DFT results

| Compound | Symmetry | Theory | 5p-projected electron count per Ba site in the occupied bands | Occupied Ba 5p band centre relative to the VBM [eV] | 5d-projected electron count per Ce site in the occupied bands | Occupied Ce 5d band centre relative to the VBM [eV] | 4f-projected electron count per Ce site in the occupied bands | Occupied Ce 4f band centre relative to the VBM [eV] |
|---|---|---|---|---|---|---|---|---|
| Ba2CeCrO6 | I4/mmm | r²SCAN+U | 5.9 | -11.25 | 1.7 | -3.18 | 0.9 | -1.88 |